Computed values

Ba2Pb4HfO8 in I4/mmm, at 9 GPa by N12-SX -> calculated band gap 1.79 eV